regular Zn-O bond near the a-SiO₂/a-InGaZnO₄ interface, 0.6 Å into the amorphous SiO2 from interface 1, total charge 0, reaction: Zn-O + H2O → Zn-OH + H-O
functional: HISS
remark: one path at one site in one model; the bonds that change differ from those named; not checked against measurements
forward barrier: 2.08 eV
reverse barrier: 0.32 eV
reaction energy (final less initial state): 1.76 eV

threefold-coordinated Ga atom with one dangling bond and three N neighbours, near the interface between Al₂O₃ and Al₀.₂₅Ga₀.₇₅N(0001), 0.9 Å into the Al0.25Ga0.75N from interface 1, the Ga face, (0001), of Al0.25Ga0.75N against Al2O3, total charge 0, reaction: Ga• + HCl → Ga-Cl + H
functional: HSE06
remark: one path at one site in one model; not checked against measurements
forward barrier: 0.05 eV
reverse barrier: 0.52 eV
reaction energy (final less initial state): -0.46 eV